* HfZrO₄ (space group No. 7), C–La defect pair (C_O–La_Zr), polar orthorhombic, layer-by-layer Hf/Zr ordering on (001), defect charge -1, O site (nearest neighbors: 2 Hf at 2.13–2.25 Å, 2 Zr at 2.13–2.26 Å): r²SCAN (remark: such values missed their lab check, which had only other elements) Hf 4f E_B(defective) − E_B(pristine) in the initial-state picture for an atom 2.6 Å from the defect centre -0.84 eV, Zr 3d E_B(defective) − E_B(pristine) in the initial-state picture for an atom 2.6 Å from the defect centre -0.93 eV, Hf 4f E_B(defective) − E_B(pristine) in the initial-state picture for an atom 2.8 Å from the defect centre -0.34 eV, Hf 4f E_B(defective) − E_B(pristine) in the initial-state picture for an atom 4.9 Å from the defect centre 0.39 eV
* monoclinic HfO₂ (space group No. 14), Lu–F defect pair (Lu_Hf–Fᵢ), net charge -2 e: r²SCAN (remark: such values missed their lab check, which had only other elements) Hf 4f E_B(defective) − E_B(pristine) in the initial-state picture for an atom 2.8 Å from the defect centre -0.36 eV, Hf 4f E_B(defective) − E_B(pristine) in the initial-state picture for an atom 3.2 Å from the defect centre -0.28 eV